According to PBEsol ΔSCF on r²SCAN+rVV10 geometries, a surface Zn atom (bonded to 4 O; 1.3 Å below the adsorbate-free surface's top heavy atom; one of 4 alike) beside intact adsorbed HfCp(NMe2)3 on hydroxylated (0001) slab of wurtzite ZnO (bridging OH: 5.6 nm⁻²) (coverage 0.92 per nm²) (remark: its lab check passed, but had no case like this; the slab has an unscreened polarization field; partly dissociated, with a bond stretched by over 18%; the slab's own field lowers the top's lines by roughly 0.2 eV against the substrate's; its calibration, in a metal, may not carry over; a bond of the surface opens; less sure, as electrons probably drifted into a level that the hole pulls down) has a Zn 2p3/2 binding energy (referenced to the vacuum level of the adsorbate-free surface, calibrated to one measured line) of 1024.51 eV.